Computed values

Formula, Symmetry, Method, 300 K resistivity of 8-nm-wide square nanowires calculated with the r²SCAN functional [μΩ-cm]
Ta2V2C3, No. 12, r²SCAN, 36.4
LiSc3S4, No. 65, r²SCAN, 41.1
WAs2, C2/m, r²SCAN, 48.6
WNiB2, No. 62, r²SCAN, 45.1
BaPd2SnAs, P21/m, r²SCAN, 47.1
Hf2Ge, I4/mcm, r²SCAN, 20.2
Sc6Ni2Al, No. 71, r²SCAN, 168.6
LuHf5Si4, No. 38, r²SCAN, 61.2
La2Pt4Ga3, No. 64, r²SCAN, 142.8
half-Heusler MgPtSb, -, r²SCAN, 25.4
YHg, No. 221, r²SCAN, 43.0